Computed values

optPBE-vdW predicts that Ag1 Co3 Nb1 Ni1 [Cm, No. 8] (Cm ordered phase, 42% dissimilar pairs) (remark: doubtful) has a magnetization M of 0.25 μB per atom.
DFT (PBEsol) predicts that Co5 Rh3 [Pmm2, No. 25] has a magnetization M of 1.19 μB per atom.